{"compound": "gadolinium ditelluride", "space_group": "P4/nmm, No. 129", "method": "HSE06", "computed band gap [eV]": 0.0}